First-principles data

* Q³ α-cristobalite SiO2(101) surface (4.9 SiOH nm⁻²), band of the Si-O stretch of OH bonded to Hf and Si (one mode per cell) at the reacting site after the step O-HfCl3* + iPrOH → O-HfCl2(OiPr)* + HCl (earlier: HfCl4 binds at O-H and loses Cl as HCl), A_cell = 1.6 nm²: PBEsol (remark: another conformer than in r2SCAN+rVV10; the product may have lower forms) mean bond length ⟨r⟩ of the stretching bonds 1.680 Å